First-principles data

We ran r2SCAN on Ca2Pt4AgGa3 (P-4m2) and found that its 5d orbital population per Pt atom (occupied states) is 9.1, its mean energy of the filled platinum 5d states measured from the Fermi level is -3.42 eV, its 4d orbital population per Ag atom (occupied states) is 9.8, its mean energy of the filled silver 4d states measured from the Fermi level is -5.00 eV, its 4s orbital population per Ga atom (occupied states) is 1.4 and its mean energy of the filled gallium 4s states measured from the Fermi level is -6.79 eV.
When RaVS3 (Cmc21) is calculated with r2SCAN, the 3d orbital population per V atom (occupied states) is 3.7, the centre of gravity of the occupied V 3d states with respect to the top of the valence band is -2.60 eV, the 3p orbital population per S atom (occupied states) is 4.9 and the centre of gravity of the occupied S 3p states with respect to the top of the valence band is -2.81 eV.
We ran r2SCAN on Ru3IrGa4 (Pmmm) and found that its 4p orbital population per Ga atom (occupied states) is 2.0 and its mean energy of the filled gallium 4p states measured from the Fermi level is -4.24 eV.
We ran r2SCAN on BaSr2UO6 (Pc) and found that its 2p orbital population per O atom (occupied states) is 4.9 and its centre of gravity of the occupied O 2p states with respect to the top of the valence band is -1.52 eV.